4H-silicon carbide, W-on-Si substitution, 4H polytype, quasi-cubic (k) Si site, neutral, 2 unpaired electrons, 1e20 defects/cm³, averaged over directions; r²SCAN + T-matrix and Boltzmann transport (remark: this method missed its lab check; leaves out scattering by the defect's spin or reorientation); lattice thermal conductivity at 300 K with a boundary scattering length of 20 nm: 25.9 W/(m·K); lattice thermal conductivity at 300 K with a boundary scattering length of 100 nm: 55.2 W/(m·K); lattice thermal conductivity at 300 K with a boundary scattering length of 1000 nm: 84.2 W/(m·K)
cubic diamond (carbon), substitutional Cl dopant, charge +2, 1 unpaired electron, no free-carrier scattering; r²SCAN + T-matrix and Boltzmann transport (remark: this method missed its lab check on dopants that give free carriers; leaves out scattering by the defect's spin or reorientation; rough, as it's largely extrapolated to long waves); lattice part of the thermal conductivity at 300 K with 1 × 10²¹ defects per cm³: 178 W/(m·K)
cubic indium phosphide (space group #216), Be-on-In substitution, charge -1, no free-carrier scattering, 1e20 defects/cm³; PBEsol (partly with r²SCAN force constants) + T-matrix and Boltzmann transport (remark: the same calculation in r2SCAN missed its lab check on dopants that give free carriers; the defect's scattering is probably a little low); lattice thermal conductivity at 300 K with a boundary scattering length of 20 nm: 3.46 W/(m·K); lattice thermal conductivity at 300 K with a boundary scattering length of 100 nm: 7.51 W/(m·K); lattice thermal conductivity at 300 K with a boundary scattering length of 1000 nm: 15.6 W/(m·K)
beta-silicon nitride, S-on-N substitution, 2c (on the threefold axis) N site, charge +1, no free-carrier scattering, averaged over directions; HSE06 (partly with r²SCAN force constants) + T-matrix and Boltzmann transport (remark: the same calculation in r2SCAN missed its lab check on dopants that give free carriers; the defect's scattering is probably a little low; this method makes the pure crystal's conductivity far too high); κL at 300 K with 1 × 10¹⁷ defects/cm³: 204 W/(m·K); κph (T = 300 K, n_def = 1 × 10¹⁸ cm⁻³): 202 W/(m·K); κL at 300 K with 1 × 10¹⁹ defects/cm³: 184 W/(m·K); κph (T = 300 K, N_def = 1 × 10²⁰ cm⁻³): 123 W/(m·K); lattice part of the thermal conductivity at 300 K with 1 × 10²¹ defects per cm³: 57.0 W/(m·K)
B3 aluminum antimonide, Al vacancy, charge -3, no free-carrier scattering, 1e20 defects/cm³; r²SCAN + T-matrix and Boltzmann transport (remark: this method missed its lab check on dopants that give free carriers; the defect's scattering is probably a little low; the change in the bonds probably reaches beyond the atoms calculated; a lower structure may have been missed; this charge state may not be the stable one); lattice thermal conductivity at 300 K with a boundary scattering length of 20 nm: 3.79 W/(m·K); lattice thermal conductivity at 300 K with a boundary scattering length of 100 nm: 6.80 W/(m·K); lattice thermal conductivity at 300 K with a boundary scattering length of 1000 nm: 11.3 W/(m·K)
zinc-blende InAs (space group F-43m), Ga on In's site, neutral; HSE06 (partly with r²SCAN force constants) + T-matrix and Boltzmann transport (remark: the same calculation in r2SCAN missed its lab check); κL at 300 K with 1 × 10¹⁷ defects/cm³: 27.3 W/(m·K); κph (T = 300 K, n_def = 1 × 10¹⁸ cm⁻³): 27.2 W/(m·K); κL at 300 K with 1 × 10¹⁹ defects/cm³: 26.6 W/(m·K); κph (T = 300 K, N_def = 1 × 10²⁰ cm⁻³): 22.8 W/(m·K); lattice part of the thermal conductivity at 300 K with 1 × 10²¹ defects per cm³: 13.1 W/(m·K)
zinc-blende aluminum phosphide, Be-on-Al substitution, charge -1, no free-carrier scattering, 1e20 defects/cm³; PBEsol (partly with r²SCAN force constants) + T-matrix and Boltzmann transport (remark: the same calculation in r2SCAN missed its lab check on dopants that give free carriers); κ_lat at 300 K with the defects modeled as pure mass disorder: 73.5 W/(m·K)
c-boron nitride, B vacancy, charge -3, no free-carrier scattering; r²SCAN + T-matrix and Boltzmann transport (remark: this method missed its lab check on dopants that give free carriers; the defect's scattering is probably a little low; a lower structure may have been missed; this charge state may not be the stable one); κL at 300 K with 1 × 10¹⁷ defects/cm³: 813 W/(m·K); κph (T = 300 K, n_def = 1 × 10¹⁸ cm⁻³): 804 W/(m·K); κL at 300 K with 1 × 10¹⁹ defects/cm³: 725 W/(m·K); κph (T = 300 K, N_def = 1 × 10²⁰ cm⁻³): 442 W/(m·K); lattice part of the thermal conductivity at 300 K with 1 × 10²¹ defects per cm³: 180 W/(m·K)
wurtzite AlN (space group P63mc), interstitial Na, charge +1, no free-carrier scattering, 1e20 defects/cm³; r²SCAN + T-matrix and Boltzmann transport (remark: this method missed its lab check on dopants that give free carriers; the defect's scattering is probably a little low); lattice thermal conductivity perpendicular to the c axis at 300 K: 224 W/(m·K); κL ∥ c at 300 K: 198 W/(m·K)
monoclinic hafnium oxide, Hf vacancy, charge -4, no free-carrier scattering, averaged over directions; PBEsol (partly with r²SCAN force constants) + T-matrix and Boltzmann transport (remark: the same calculation in r2SCAN missed its lab check on dopants that give free carriers; the defect's scattering is probably a little low; the change in the bonds probably reaches beyond the atoms calculated; the host's anharmonic force constants fit less well than usual; a lower structure may have been missed; this charge state may not be the stable one); κL at 300 K with 1 × 10¹⁷ defects/cm³: 13.1 W/(m·K); κph (T = 300 K, n_def = 1 × 10¹⁸ cm⁻³): 13.0 W/(m·K); κL at 300 K with 1 × 10¹⁹ defects/cm³: 12.1 W/(m·K); κph (T = 300 K, N_def = 1 × 10²⁰ cm⁻³): 8.16 W/(m·K); lattice part of the thermal conductivity at 300 K with 1 × 10²¹ defects per cm³: 3.44 W/(m·K)
zinc-blende gallium arsenide (space group #216), Sb-on-Ga substitution, charge +2, no free-carrier scattering, 1e20 defects/cm³; HSE06 (partly with r²SCAN force constants) + T-matrix and Boltzmann transport (remark: the same calculation in r2SCAN missed its lab check on dopants that give free carriers; the defect's scattering is probably a little low; the change in the bonds probably reaches beyond the atoms calculated; from a small supercell, whose images affect the defect strongly); lattice thermal conductivity at 300 K with a boundary scattering length of 20 nm: 6.26 W/(m·K); lattice thermal conductivity at 300 K with a boundary scattering length of 100 nm: 13.5 W/(m·K); lattice thermal conductivity at 300 K with a boundary scattering length of 1000 nm: 25.1 W/(m·K)
diamond cubic Si (space group Fd-3m), interstitial Al, charge +1, no free-carrier scattering, 1e20 defects/cm³; PBEsol (partly with r²SCAN force constants) + T-matrix and Boltzmann transport (remark: the same calculation in r2SCAN missed its lab check on dopants that give free carriers; from a small supercell, whose images affect the defect strongly); lattice thermal conductivity at 300 K with a boundary scattering length of 20 nm: 12.0 W/(m·K); lattice thermal conductivity at 300 K with a boundary scattering length of 100 nm: 23.5 W/(m·K); lattice thermal conductivity at 300 K with a boundary scattering length of 1000 nm: 42.5 W/(m·K)
ZnInGaO4 (space group R3m), Be on In's site, ordered model, charge -1, Be relaxed off the site, no free-carrier scattering, 1e20 defects/cm³, averaged over directions; r²SCAN + T-matrix and Boltzmann transport (remark: this method missed its lab check on dopants that give free carriers; the defect's scattering is probably a little low; the real, disordered material conducts heat much less well); lattice thermal conductivity at 300 K with a boundary scattering length of 20 nm: 4.87 W/(m·K); lattice thermal conductivity at 300 K with a boundary scattering length of 100 nm: 8.30 W/(m·K); lattice thermal conductivity at 300 K with a boundary scattering length of 1000 nm: 14.1 W/(m·K)
α-Ga2O3 (space group R-3c), Si on Ga's site, charge +1, no free-carrier scattering, 1e20 defects/cm³, averaged over directions; r²SCAN + T-matrix and Boltzmann transport (remark: this method missed its lab check on dopants that give free carriers; the defect's scattering is probably a little low); lattice thermal conductivity κL at 300 K including only the force-constant perturbation of the defect: 15.5 W/(m·K)
zinc-blende boron phosphide (space group #216), As interstitial, charge -1, no free-carrier scattering; PBEsol (partly with r²SCAN force constants) + T-matrix and Boltzmann transport (remark: the same calculation in r2SCAN missed its lab check on dopants that give free carriers; rough, as it's largely extrapolated to long waves; from a small supercell, whose images affect the defect strongly); lattice part of the thermal conductivity at 300 K with 1 × 10²¹ defects per cm³: 41.6 W/(m·K)
cubic gallium phosphide, Co-on-Ga substitution, charge -1, 3 unpaired electrons, no free-carrier scattering, 1e20 defects/cm³; PBEsol (partly with r²SCAN force constants) + T-matrix and Boltzmann transport (remark: the same calculation in r2SCAN missed its lab check on dopants that give free carriers; the defect's scattering is probably a little low; leaves out scattering by the defect's spin or reorientation; the change in the bonds probably reaches beyond the atoms calculated); lattice thermal conductivity at 300 K with a boundary scattering length of 20 nm: 7.36 W/(m·K); lattice thermal conductivity at 300 K with a boundary scattering length of 100 nm: 18.3 W/(m·K); lattice thermal conductivity at 300 K with a boundary scattering length of 1000 nm: 44.2 W/(m·K)
α-alumina (space group #167), P-on-O substitution, charge +5, P relaxed off the site, like an interstitial beside a vacancy, no free-carrier scattering, 1e20 defects/cm³; r²SCAN + T-matrix and Boltzmann transport (remark: this method missed its lab check on dopants that give free carriers; the defect's scattering is probably a little low); lattice thermal conductivity perpendicular to the c axis at 300 K: 23.5 W/(m·K); κL ∥ c at 300 K: 24.5 W/(m·K)
periclase (magnesium oxide), C interstitial, neutral, 2 unpaired electrons, 1e20 defects/cm³; r²SCAN + T-matrix and Boltzmann transport (remark: this method missed its lab check; leaves out scattering by the defect's spin or reorientation); phonon thermal conductivity at 300 K including only the defect's force-constant perturbation and not its mass: 38.7 W/(m·K)
wurtzite gallium nitride (space group #186), Rh-on-Ga substitution, charge +2, no free-carrier scattering, 1e20 defects/cm³, averaged over directions; r²SCAN + T-matrix and Boltzmann transport (remark: this method missed its lab check on dopants that give free carriers; the defect's scattering is probably a little low); lattice thermal conductivity κL at 300 K including only the force-constant perturbation of the defect: 154 W/(m·K)
zinc-blende AlAs (space group F-43m), F on As's site, charge +2, F relaxed off the site, no free-carrier scattering, 1e20 defects/cm³; PBEsol (partly with r²SCAN force constants) + T-matrix and Boltzmann transport (remark: the same calculation in r2SCAN missed its lab check on dopants that give free carriers; the defect's scattering is probably a little low); lattice thermal conductivity κL at 300 K including only the force-constant perturbation of the defect: 20.7 W/(m·K)
zinc-blende GeSi (space group F-43m), Pb on Ge's site, ordered model, neutral, 1e20 defects/cm³; HSE06 (partly with r²SCAN force constants) + T-matrix and Boltzmann transport (remark: the same calculation in r2SCAN missed its lab check; the real, disordered material conducts heat much less well); κ_lat at 300 K with the defects modeled as pure mass disorder: 46.9 W/(m·K); lattice thermal conductivity κL at 300 K including only the force-constant perturbation of the defect: 102 W/(m·K)
cubic boron arsenide, C-on-As substitution, charge -1, no free-carrier scattering; r²SCAN + T-matrix and Boltzmann transport (remark: this method missed its lab check on dopants that give free carriers); κL at 300 K with 1 × 10¹⁷ defects/cm³: 1430 W/(m·K); κph (T = 300 K, n_def = 1 × 10¹⁸ cm⁻³): 1280 W/(m·K); κL at 300 K with 1 × 10¹⁹ defects/cm³: 690 W/(m·K); κph (T = 300 K, N_def = 1 × 10²⁰ cm⁻³): 218 W/(m·K); lattice part of the thermal conductivity at 300 K with 1 × 10²¹ defects per cm³: 78.7 W/(m·K)